First-principles data

HSE06@PBE gives KNaGeF6 (F-43m) (-0.5% biaxial strain in the (001) plane) a calculated band-gap energy of 8.05 eV.